We ran AM05 on barium monoferrite (BaFe2S4) (+2.4% biaxial strain in the (001) plane) and found that its net magnetic moment μ is 0.0 μB/atom.